Calculated properties

When K on Cu's site in Cu in Fm-3m is calculated with RPBE on r²SCAN geometries (remark: not checked against measurements), the dissolution energy of K, referenced to bulk K is 3.95 eV.
We ran r²SCAN+rVV10 on rescaled r²SCAN geometries on B trapped at a vacancy of N in V2N in P-31m (the lowest of the inequivalent N sites, B next to 6 V, including the vacancy's formation, B taken from α-rhombohedral B, removed N referred to the pure element) (remark: not checked against measurements) and found that its solution energy E_sol excluding zero-point energy is 2.34 eV.
We ran r²SCAN on rescaled RPBE geometries on a Cᵢ center in hexagonal Co in P6₃/mmc (FM order, most stable configuration, 6 Co around C, C from CH₄ decomposition with H₂ evolution) (remark: the same calculation in RPBE missed its lab check on heats of solution; this functional tends to overestimate metals' moments) and found that its solution energy E_sol excluding zero-point energy is 2.50 eV and its E_sol incl. RPBE ZPE is 1.95 eV.
When V on Si's site in NiSi2 in Fm-3m (rich limits set by the pure elements or spontaneous vacancies, ignoring other compounds) is calculated with r2SCAN (remark: not checked against measurements), the solution energy of V under Ni-rich conditions, relative to bulk V is -0.21 eV and the solution energy of V under Si-rich conditions, relative to bulk V is -0.04 eV.
We ran r²SCAN+rVV10 on one triplet O2 molecule in ZrO₂ with an amorphous structure (lowest-energy site in one cell, centered 2.18 Å from the nearest atom of the pristine glass, shortest O–O contact 2.39 Å) (remark: not checked against measurements; a learned potential made the glass; the search can miss sites where the gas takes an electron or reacts) and found that its incorporation energy relative to the isolated gas species (negative if bound) is 0.67 eV and its ΔZPE of dissolution is 0.05 eV.
We ran optB86b-vdW on r²SCAN geometries on a Fe_{Ta} center in hexagonal Ta₂AlC in P6₃/mmc (remark: not checked against measurements) and found that its solution energy of Fe relative to bulk Fe and bulk Ta is 1.89 eV.
We ran RPBE on r²SCAN geometries on Ga on Al's site in RhAl in Pm-3m (remark: not checked against measurements) and found that its solution energy of Ga relative to bulk Ga and bulk Al is 0.85 eV.
When Pd on N's site in Ti2N in P42/mnm is calculated with r2SCAN (remark: not checked against measurements), the defect formation energy of dissolved Pd, chemical potentials set by bulk Pd and N₂ is 7.31 eV.
We ran PBEsol on r²SCAN geometries on Rh on Ta's site in Ta2C in P-3m1 (rich limits set by the pure elements or spontaneous vacancies, ignoring other compounds) (remark: not checked against measurements) and found that its solution energy of Rh under Ta-rich conditions, relative to bulk Rh is 1.78 eV and its solution energy of Rh under C-rich conditions, relative to bulk Rh is 0.78 eV.
When Ga interstitial in a-Zr₄₁Si₁₁N₄₈ (largest-void insertion with ionic relaxation, mean of the per-site values) is calculated with RPBE on r²SCAN geometries (remark: not checked against measurements; a learned potential made the glass; the glass settled further at some sites), the heat of solution relative to bulk Ga is 0.74 eV.
When a Pd_{B} center in hexagonal ZrB₂ in P6/mmm (rich limits from the elemental reference phases or the onset of spontaneous vacancy formation, neglecting secondary compound phases) is calculated with r2SCAN (remark: not checked against measurements; may not be converged with the cell's size), the solution energy of Pd under Zr-rich conditions, relative to bulk Pd is 2.30 eV and the solution energy of Pd under B-rich conditions, relative to bulk Pd is 3.90 eV.
We ran RPBE on r²SCAN geometries on a Na_{Si} center in cubic Mo₃Si in Pm3̄n (rich limits from the elemental reference phases or the onset of spontaneous vacancy formation, neglecting secondary compound phases) (remark: not checked against measurements) and found that its solution energy of Na under Mo-rich conditions, relative to bulk Na is 3.54 eV and its solution energy of Na under Si-rich conditions, relative to bulk Na is 4.76 eV.
When a Pd_{Nb} center in tetragonal Nb₄N₃ in I4/mmm (most stable of the symmetry-inequivalent sites) is calculated with optB86b-vdW on r²SCAN geometries (remark: not checked against measurements), the solution energy of Pd relative to bulk Pd and bulk Nb is 2.66 eV.
We ran r2SCAN on a Fe_{Si} center in orthorhombic IrSi in Pnma (rich limits from the elemental reference phases or the onset of spontaneous vacancy formation, neglecting secondary compound phases) (remark: not checked against measurements) and found that its solution energy of Fe under Ir-rich conditions, relative to bulk Fe is 0.89 eV and its solution energy of Fe under Si-rich conditions, relative to bulk Fe is 2.36 eV.
We ran r²SCAN+rVV10 on rescaled r²SCAN geometries on carbon trapped by the molybdenum vacancy in orthorhombic MoN in Pnma (C in a 1N shell, host N pushed off the lattice, vacancy formation included, source CH₄, product H₂, removed Mo as the pure element) (remark: not checked against measurements; the defect's cell may have distorted, which slightly raises its energy) and found that its solution energy E_sol excluding zero-point energy is 4.92 eV and its solution energy E_sol with r²SCAN ZPE is 4.38 eV.
We ran r²SCAN+rVV10 on rescaled r²SCAN geometries on oxygen trapped by the nitrogen vacancy in tetragonal Ti₂CN in I4₁/amd (O coordinated by 6 Ti, vacancy formation energy included, O referenced to O₂ gas and removed N to elemental N) (remark: not checked against measurements) and found that its solution energy E_sol excluding zero-point energy is -1.94 eV and its solution energy E_sol with r²SCAN ZPE is -1.92 eV.